When thermal ALD of Rh on Rh(111) from [RhCl(CO)2]2, then CH3OH (doses: 10 Pa for 2 s then 100 Pa for 10 s, with 5 s purges) is calculated with a mean-field microkinetic model on rev-vdW-DF2 (worse than guessing on published processes) (remark: this model missed its lab check; the model has no sink for the precursor's carbon, so any that stays limits growth; no growth of Rh; that may be false, as this functional puts deposition too far uphill), the net growth per cycle (GPC) of Rh at 100 °C is 0.00 atoms/nm² and the net growth per cycle (GPC) of Rh at 200 °C is 0.017 atoms/nm².